When CaMgB<sub>8</sub> (#31) is calculated with HSE06 hybrid DFT, the calculated E<sub>gap</sub> is 0.35 eV.
We ran optB86b-vdW on a two-dimensional (2D) nanosheet of Bi<sub>2</sub>S<sub>2</sub>Te (#166) (1 layer) and found that its IP is 6.30 eV.